CrTiF6 (space group I4/mmm) by r2SCAN+U -> electron density of states mass 32 m_e, effective density of conduction states at 300 K 4.6e+21 per cm³, distance to the next conduction band of its spin 0.00 eV, hole mass 1.9 m_e, hole density of states mass 4.1 m_e, effective density of valence states at 300 K 2.1e+20 per cm³
SrB2S4 (space group Cccm) by r2SCAN -> electron density of states mass 0.62 m_e, effective density of conduction states at 300 K 1.2e+19 per cm³, distance to the next conduction band 0.87 eV, hole mass 0.78 m_e, hole density of states mass 2.9 m_e, effective density of valence states at 300 K 1.3e+20 per cm³
Rb2Li2CaBr6 (space group C2/m) by r2SCAN+rVV10 -> electron density of states mass 0.39 m_e, effective density of conduction states at 300 K 6e+18 per cm³, distance to the next conduction band 0.96 eV, hole mass 2.3 m_e, hole density of states mass 4.3 m_e, effective density of valence states at 300 K 2.2e+20 per cm³
Pm$_{2}$CeCs$_{3}$S$_{6}$ (space group C2/m) by r2SCAN+rVV10 -> electron density of states mass 0.91 m_e, effective density of conduction states at 300 K 2.2e+19 per cm³, distance to the next conduction band of its spin 0.32 eV, distance to the conduction bottom of the other spin 0.04 eV, hole density of states mass 19 m_e, effective density of valence states at 300 K 2e+21 per cm³
PbFeCl5 (space group C2/c) by r2SCAN+U+rVV10 -> electron density of states mass 17 m_e, effective density of conduction states at 300 K 1.7e+21 per cm³, distance to the next conduction band of its spin 0.00 eV, hole mass 0.66 m_e, hole density of states mass 2.8 m_e, effective density of valence states at 300 K 1.2e+20 per cm³
PtP$_{2}$Br$_{8}$ (space group C2/m) by r2SCAN+rVV10 -> electron density of states mass 0.73 m_e, effective density of conduction states at 300 K 1.6e+19 per cm³, distance to the next conduction band 1.13 eV, hole mass 6.4 m_e, hole density of states mass 7.8 m_e, effective density of valence states at 300 K 5.5e+20 per cm³
KSe$_{2}$Br$_{4}$ (space group P1) by r2SCAN+rVV10 -> electron density of states mass 4.4 m_e, effective density of conduction states at 300 K 2.3e+20 per cm³, distance to the next conduction band 0.16 eV, hole mass 7.5 m_e, hole density of states mass 7.2 m_e, effective density of valence states at 300 K 4.8e+20 per cm³
IrAcH$_{4}$ (space group C2/c) by r2SCAN -> electron density of states mass 0.65 m_e, effective density of conduction states at 300 K 1.3e+19 per cm³, distance to the next conduction band 1.37 eV, hole mass 2.3 m_e, hole density of states mass 7.7 m_e, effective density of valence states at 300 K 5.4e+20 per cm³
HgRbCsCl$_{4}$ (space group P2$_{1}$/m) by r2SCAN+rVV10 -> electron density of states mass 0.60 m_e, effective density of conduction states at 300 K 1.2e+19 per cm³, distance to the next conduction band 0.48 eV, hole mass 1.3 m_e, hole density of states mass 3.0 m_e, effective density of valence states at 300 K 1.3e+20 per cm³
Sr$_{3}$GeN$_{3}$ (space group R-3) by r2SCAN -> electron density of states mass 1.0 m_e, effective density of conduction states at 300 K 2.6e+19 per cm³, distance to the next conduction band 1.99 eV, hole mass 1.1 m_e, hole density of states mass 2.3 m_e, effective density of valence states at 300 K 8.9e+19 per cm³
GaCuGeTe$_{4}$ (space group I-4) by r2SCAN+rVV10 -> electron density of states mass 0.43 m_e, effective density of conduction states at 300 K 7.1e+18 per cm³, distance to the next conduction band 0.62 eV, hole mass 0.38 m_e, hole density of states mass 0.98 m_e, effective density of valence states at 300 K 2.4e+19 per cm³
In$_{6}$Ba$_{8}$O$_{17}$ (space group C2/m) by r2SCAN -> electron density of states mass 0.42 m_e, effective density of conduction states at 300 K 6.9e+18 per cm³, distance to the next conduction band 0.77 eV, hole mass 1.4 m_e, hole density of states mass 2.2 m_e, effective density of valence states at 300 K 8e+19 per cm³
CuCaTeO$_{5}$ (space group C2/c) by r2SCAN -> electron density of states mass 7.5 m_e, effective density of conduction states at 300 K 5.2e+20 per cm³, distance to the next conduction band of its spin 0.00 eV, hole mass 11 m_e, hole density of states mass 14 m_e, effective density of valence states at 300 K 1.3e+21 per cm³
KHgO$_{3}$C$_{3}$N$_{3}$ (space group Pnma) by r2SCAN -> electron density of states mass 3.7 m_e, effective density of conduction states at 300 K 1.8e+20 per cm³, distance to the next conduction band 0.00 eV, hole mass 5.1 m_e, hole density of states mass 9.8 m_e, effective density of valence states at 300 K 7.7e+20 per cm³
Li3Fe(CO3)(PO4) (space group P21/m) by r2SCAN+U -> electron density of states mass 27 m_e, effective density of conduction states at 300 K 3.5e+21 per cm³, distance to the next conduction band of its spin 0.00 eV, hole mass 9.3 m_e, hole density of states mass 13 m_e, effective density of valence states at 300 K 1.2e+21 per cm³
In7AlP8 (space group F-43m) by r2SCAN+rVV10 -> electron density of states mass 0.11 m_e, effective density of conduction states at 300 K 8.8e+17 per cm³, distance to the next conduction band 0.42 eV, hole mass 0.51 m_e, hole density of states mass 1.8 m_e, effective density of valence states at 300 K 5.9e+19 per cm³